Computed values

CHCHCHC(a) → CHCHC(a) + CH(a) on oxygen-precovered ruthenium (0001) at 11.8 O nm⁻², periodic surface cell of 1.02 square nanometres by RPBE//rev-vdW-DF2 -> activation energy (Ea) relative to the adsorbed reactant state 1.07 eV, change in apparent activation energy relative to the clean surface, both measured from the gas phase 2.86 eV